Calculated properties

1. tetragonal Fe$_5$Co$_4$Pt (P4/mmm): WC density of states within about 0.2 eV of the Fermi level 0.662 states/eV per atom, spin polarisation near the Fermi level -53.28 %, largest spin moment on one atom 2.905 μB
2. B27 TiSi, -1% uniaxial strain along [001]: LDA (VWN) density of states within about 0.2 eV of the Fermi level 0.309 states/eV per atom
3. tetragonal VS$_2$ (P4$_2$/mnm): DFT (r2SCAN) density of states within about 0.2 eV of the Fermi level 0.739 states/eV per atom
4. Ti2CuAl (Cmmm), at 4 GPa: DFT (PBEsol) density of states within about 0.2 eV of the Fermi level 1.013 states/eV per atom, mean Fermi velocity 3.086 10⁵ m/s